{"formula": "orthorhombic IrGaAl", "sg": "#62", "case": "193Ir Mössbauer spectroscopy", "xc": "r2SCAN", "Ir IS vs. Ir metal [mm/s]": -0.16}
{"formula": "IrZn4Ga", "sg": "C2/c", "case": "193Ir Mössbauer spectrum", "xc": "r2SCAN", "Ir IS vs. Ir metal [mm/s]": -0.85}
{"formula": "MgIrAl5", "sg": "P4/mmm", "case": "193Ir Mössbauer spectrum", "xc": "r2SCAN", "Ir IS vs. Ir metal [mm/s]": 0.90}
{"formula": "orthorhombic YScIr", "sg": "#62", "case": "193Ir Mössbauer spectroscopy", "xc": "r2SCAN", "Ir IS vs. Ir metal [mm/s]": 2.50}
{"formula": "tetragonal Ta2Ir2In", "sg": "#127", "case": "193Ir Mössbauer spectroscopy", "xc": "r2SCAN", "Ir IS vs. Ir metal [mm/s]": 1.35}
{"formula": "rhombohedral Sc4IrPt2", "sg": "#166", "case": "193Ir Mössbauer spectroscopy", "xc": "r2SCAN", "Ir IS vs. Ir metal [mm/s]": 1.34}
{"formula": "monoclinic IrO2H5Cl6", "sg": "#15", "case": "193Ir Mössbauer spectroscopy", "xc": "r2SCAN+rVV10", "Ir IS vs. Ir metal [mm/s]": -0.31}
{"formula": "La4IrPdTe2", "sg": "P2/m", "case": "193Ir Mössbauer spectrum", "xc": "r2SCAN+rVV10", "Ir IS vs. Ir metal [mm/s]": 3.68}
{"formula": "Ba2CaIr", "sg": "Immm", "case": "193Ir Mössbauer spectrum", "xc": "r2SCAN+rVV10", "Ir IS vs. Ir metal [mm/s]": 3.10}
{"formula": "monoclinic Li4RhIrO6", "sg": "#5", "case": "193Ir Mössbauer spectroscopy", "xc": "r2SCAN", "Ir IS vs. Ir metal [mm/s]": -0.35}
{"formula": "orthorhombic WRh2Ir", "sg": "#63", "case": "193Ir Mössbauer spectroscopy", "xc": "r2SCAN", "Ir IS vs. Ir metal [mm/s]": 0.83}
{"formula": "orthorhombic Hf5Ir2In4", "sg": "#55", "case": "193Ir Mössbauer spectroscopy", "xc": "r2SCAN", "Ir IS vs. Ir metal [mm/s]": 1.72}
{"formula": "ZrIr2", "sg": "Fd-3m", "case": "193Ir Mössbauer spectrum", "xc": "r2SCAN", "Ir IS vs. Ir metal [mm/s]": 0.99}
{"formula": "rhombohedral iridium(III) sulfide (Ir2S3)", "sg": "#167", "case": "193Ir Mössbauer spectroscopy", "xc": "r2SCAN", "Ir IS vs. Ir metal [mm/s]": -0.61}
{"formula": "monoclinic Ni2Ir", "sg": "#12", "case": "193Ir Mössbauer spectroscopy", "xc": "r2SCAN", "Ir IS vs. Ir metal [mm/s]": 0.68}
{"formula": "orthorhombic La4IrGe3", "sg": "#25", "case": "193Ir Mössbauer spectroscopy", "xc": "r2SCAN", "Ir IS vs. Ir metal [mm/s]": 1.41}
{"formula": "Ni2Rh2IrPt2", "sg": "C2/m", "case": "193Ir Mössbauer spectrum", "xc": "r2SCAN", "Ir IS vs. Ir metal [mm/s]": 0.49}
{"formula": "Li4GaIrO6", "sg": "C2", "case": "193Ir Mössbauer spectrum", "xc": "r2SCAN", "Ir IS vs. Ir metal [mm/s]": 0.01}
{"formula": "TiIrZnGa", "sg": "F-43m", "case": "193Ir Mössbauer spectrum", "xc": "r2SCAN", "Ir IS vs. Ir metal [mm/s]": 0.80, "Ir quadrupole splitting [mm/s]": 0.00}
{"formula": "RhIrCu", "sg": "P4/nmm", "case": "193Ir Mössbauer spectrum", "xc": "r2SCAN", "Ir IS vs. Ir metal [mm/s]": 0.36}
{"formula": "YMgIr", "sg": "Pnma", "case": "193Ir Mössbauer spectrum", "xc": "r2SCAN", "Ir IS vs. Ir metal [mm/s]": 2.07}
{"formula": "rhombohedral Hf4RhIr2", "sg": "#166", "case": "193Ir Mössbauer spectroscopy", "xc": "r2SCAN", "Ir IS vs. Ir metal [mm/s]": 2.28}
{"formula": "orthorhombic BiZn2IrO8", "sg": "#65", "case": "193Ir Mössbauer spectroscopy", "xc": "r2SCAN", "Ir IS vs. Ir metal [mm/s]": 1.47}
{"formula": "cubic ZrTaNbIr", "sg": "#216", "case": "193Ir Mössbauer spectroscopy", "xc": "r2SCAN", "Ir IS vs. Ir metal [mm/s]": 1.29, "Ir quadrupole splitting [mm/s]": 0.00}